PBE run on In6 S1 Se5, isolated sheet, isotropic in-plane strain of +2% finished: calculated band gap E_g = 1.11 eV
PBE run on TiZr2N3 [P-3m1] finished: calculated band gap E_g = 0.00 eV